regular Si-O bond near the Si4O5N2/Si(001) interface, 1.4 Å into the amorphous Si4O5N2 from interface 1, total charge 0, reaction: among the atoms of Si-O + H2, a step that breaks H-H and forms Si-H and O-H by hybrid DFT (HSE06) (remark: one path at one site in one model; the products have a lower arrangement; not checked against measurements) => energy change from the isolated neutral site and gaseous H2 to the final state 1.55 eV